Computed values

| formula | space group | theory | result |
|---|---|---|---|
| YP5 | P2_1/m | r2SCAN + SOC | valence spin splitting 0.00 meV; valence spin splitting coefficient α 0.00 eV Å; conduction spin splitting 0.00 meV; conduction spin splitting coefficient α 0.00 eV Å |
| SrIn2SnO6 | R3 | r2SCAN + SOC | valence spin splitting 11 meV; conduction spin splitting 0.00 meV |
| LiH2At | Cmcm | r2SCAN + SOC | valence spin splitting 0.00 meV; valence spin splitting coefficient α 0.00 eV Å; conduction spin splitting 0.00 meV; conduction spin splitting coefficient α 0.00 eV Å |
| Ag2Al2TeS3 | C2 | r2SCAN + SOC | valence spin splitting 110 meV; conduction spin splitting 0.00 meV; conduction spin splitting coefficient α 0.05 eV Å |
| AlGa2AsTe3 | Cm | r2SCAN + SOC | valence spin splitting 0.00 meV; valence spin splitting coefficient α 0.10 eV Å; conduction spin splitting 10 meV; conduction spin splitting coefficient α 0.59 eV Å |
| C8H6O4S2W | P-1 | r2SCAN + SOC | valence spin splitting 0.00 meV; valence spin splitting coefficient α 0.00 eV Å; conduction spin splitting 0.00 meV; conduction spin splitting coefficient α 0.00 eV Å |
| La2OBr3 | C2/m | r2SCAN + SOC | valence spin splitting 0.00 meV; valence spin splitting coefficient α 0.00 eV Å; conduction spin splitting 0.00 meV; conduction spin splitting coefficient α 0.00 eV Å |
| BiSrO2I | Cmcm | r2SCAN + SOC | valence spin splitting 0.00 meV; valence spin splitting coefficient α 0.00 eV Å; conduction spin splitting 0.00 meV; conduction spin splitting coefficient α 0.00 eV Å |
| C18H22MgO14 | P-1 | r2SCAN + SOC | valence spin splitting 0.00 meV; valence spin splitting coefficient α 0.00 eV Å; conduction spin splitting 0.00 meV; conduction spin splitting coefficient α 0.00 eV Å |
| LaAgSnSe3 | Cmcm | r2SCAN + SOC | valence spin splitting 0.00 meV; valence spin splitting coefficient α 0.00 eV Å; conduction spin splitting 0.00 meV; conduction spin splitting coefficient α 0.00 eV Å |
| GaCs2Sb2 | Pnma | r2SCAN + SOC | valence spin splitting 0.00 meV; valence spin splitting coefficient α 0.00 eV Å; conduction spin splitting 0.00 meV; conduction spin splitting coefficient α 0.00 eV Å |
| K6MoP4 | P63mc | r2SCAN + SOC | valence spin splitting 0.00 meV; conduction spin splitting 0.00 meV |
| ThNH | F-43m | r2SCAN + SOC | valence spin splitting 600 meV; conduction spin splitting 0.00 meV |
| C14H16ClNO2 | P2_1 | r2SCAN + SOC | valence spin splitting 0.00 meV; conduction spin splitting 0.00 meV |
| HgPb2O2IBr | Cm | r2SCAN + SOC | valence spin splitting 140 meV; valence spin splitting coefficient α 0.84 eV Å; conduction spin splitting 27 meV |
| Tl2ThAs2O6 | C2/m | r2SCAN + SOC | valence spin splitting 0.00 meV; valence spin splitting coefficient α 0.00 eV Å; conduction spin splitting 0.00 meV; conduction spin splitting coefficient α 0.00 eV Å |
| AlKCs2Sb2 | Ibam | r2SCAN + SOC | valence spin splitting 0.00 meV; valence spin splitting coefficient α 0.00 eV Å; conduction spin splitting 0.00 meV; conduction spin splitting coefficient α 0.00 eV Å |
| AuAgK2S2 | C2/m | r2SCAN + SOC | valence spin splitting 0.00 meV; valence spin splitting coefficient α 0.00 eV Å; conduction spin splitting 0.00 meV; conduction spin splitting coefficient α 0.00 eV Å |
| In4LiCl5 | I4/m | r2SCAN + SOC | valence spin splitting 0.00 meV; valence spin splitting coefficient α 0.00 eV Å; conduction spin splitting 0.00 meV; conduction spin splitting coefficient α 0.00 eV Å |
| RbK2TlBr6 | R3 | r2SCAN + SOC | valence spin splitting 24 meV; valence spin splitting coefficient α 0.16 eV Å; conduction spin splitting 0.00 meV |
| KAsP2O8 | P-3 | r2SCAN + SOC | valence spin splitting 0.00 meV; valence spin splitting coefficient α 0.00 eV Å; conduction spin splitting 0.00 meV; conduction spin splitting coefficient α 0.00 eV Å |
| BeNa6O4 | P6_3mc | r2SCAN + SOC | valence spin splitting 0.00 meV; conduction spin splitting 0.00 meV |
| KPd2P3O12 | R-3 | r2SCAN + SOC | valence spin splitting 0.00 meV; valence spin splitting coefficient α 0.00 eV Å; conduction spin splitting 0.00 meV; conduction spin splitting coefficient α 0.00 eV Å |
| C24H32Cl2N8O2Pt | P-1 | r2SCAN + SOC | valence spin splitting 0.00 meV; valence spin splitting coefficient α 0.00 eV Å; conduction spin splitting 0.00 meV; conduction spin splitting coefficient α 0.00 eV Å |
| BiLaCs2S4 | P2/m | r2SCAN + SOC | valence spin splitting 0.00 meV; valence spin splitting coefficient α 0.00 eV Å; conduction spin splitting 0.00 meV; conduction spin splitting coefficient α 0.00 eV Å |
| ScLu3O6 | R-3 | r2SCAN + SOC | valence spin splitting 0.00 meV; valence spin splitting coefficient α 0.00 eV Å; conduction spin splitting 0.00 meV; conduction spin splitting coefficient α 0.00 eV Å |
| GaCaF5 | C2/c | r2SCAN + SOC | valence spin splitting 0.00 meV; valence spin splitting coefficient α 0.00 eV Å; conduction spin splitting 0.00 meV; conduction spin splitting coefficient α 0.00 eV Å |
| PtLaRbO3 | C2/m | r2SCAN + SOC | valence spin splitting 0.00 meV; valence spin splitting coefficient α 0.00 eV Å; conduction spin splitting 0.00 meV; conduction spin splitting coefficient α 0.00 eV Å |
| HgTlNaS2 | C2/m | r2SCAN + SOC | valence spin splitting 0.00 meV; valence spin splitting coefficient α 0.00 eV Å; conduction spin splitting 0.00 meV; conduction spin splitting coefficient α 0.00 eV Å |
| BaSnS3 | C2/c | r2SCAN + SOC | valence spin splitting 0.00 meV; valence spin splitting coefficient α 0.00 eV Å; conduction spin splitting 0.00 meV; conduction spin splitting coefficient α 0.00 eV Å |
| Pa2OBr8 | Immm | r2SCAN + SOC | valence spin splitting 0.00 meV; valence spin splitting coefficient α 0.00 eV Å; conduction spin splitting 0.00 meV; conduction spin splitting coefficient α 0.00 eV Å |
| AlCuNa2P2 | Ibam | r2SCAN + SOC | valence spin splitting 0.00 meV; valence spin splitting coefficient α 0.00 eV Å; conduction spin splitting 0.00 meV; conduction spin splitting coefficient α 0.00 eV Å |